Task: estimate the r2SCAN meta-GGA result for Zr2Cu2Al in Cmmm.
Answer: theoretical band-gap energy 0.0 eV

Q: What does r2SCAN meta-GGA give for Na5Zr2F13 in C2/m?
A: The me* is 5.50 mₑ.

Task: estimate the r2SCAN+U shifted to the HSE06 gap result for CaMgCo2F8 in Cmmm.
Answer: zero-frequency electronic refractive index 1.47, optical permittivity ε_opt 2.16, index of refraction at 589 nm 1.48, Δn(λ → ∞) 0.026, optical birefringence at 589 nm 0.027 and νd 84

Q: What does r2SCAN meta-GGA give for Sc2Pd2Ga3Al in Cm?
A: The electric field gradient (EFG) Vzz at aluminum nuclei is 1.38 ×10²¹ V/m², the asymmetry parameter η of the Al EFG tensor is 0.32, the size of the Al NMR quadrupolar coupling CQ is 4.89 MHz and the frequency of the uppermost Al NQR line is 1.44 MHz.

Task: estimate the r2SCAN meta-GGA result for TaNi2B4 in Immm.
Answer: size of the Ni NMR quadrupolar coupling CQ 14.1 MHz and frequency of the uppermost Ni NQR line 7.54 MHz

Q: What does r2SCAN meta-GGA give for TiTaZn in Cmme?
A: The (ρλ)_max (worst transport axis) is 22.0 ×10⁻¹⁶ Ω m².

Task: estimate the r2SCAN meta-GGA result for BaSr2(AsO4)2 in R-3m.
Answer: me* 0.43 mₑ

Q: What does r2SCAN meta-GGA give for Mg8ZnAl2 in Immm?
A: The shear modulus is 21.4 GPa, the E-modulus is 55.8 GPa, the Poisson ratio is 0.30, the crystallographic density Dx is 2.29 g cm⁻³, the bulk modulus −V(∂P/∂V) is 46.9 GPa and the Ranganathan–Ostoja-Starzewski anisotropy index is 1.2.

Q: What does r2SCAN meta-GGA give for NiRuZnAl in Pmmm?
A: The absorption cross section per particle volume (C_abs/V) for a small sphere immersed in water, 400 to 700 nm is 17 μm²/μm³ and the absorption cross section per particle volume (C_abs/V) for a small sphere immersed in water, 700 to 1350 nm is 6.0 μm²/μm³.

Task: estimate the r2SCAN+rVV10 result for Y8Sb4AsSe3 in R-3m.
Answer: centroid of the occupied As 4s PDOS (EF = 0) -11.43 eV, As 4p orbital occupancy per atom 4.0, centroid of the occupied As 4p PDOS (EF = 0) -3.30 eV, Se 4p orbital occupancy per atom 4.7 and centroid of the occupied Se 4p PDOS (EF = 0) -4.97 eV

Q: What does r2SCAN meta-GGA give for Y2Zn5Ga3 in Ibam?
A: The color coordinate L* is 78, the a* value is -1, the CIE b* is -1 and the CIELAB chroma C* is 1.

Q: What does r2SCAN+rVV10 give for C10H7BrClNO in P-1?
A: The conduction-band effective mass at 13° to the b direction is 5.6 mₑ, the effective electron mass at 23° to the a* axis is 7.7 mₑ and the conduction-band effective mass at 15° from the normal to the (001) plane is 11 mₑ.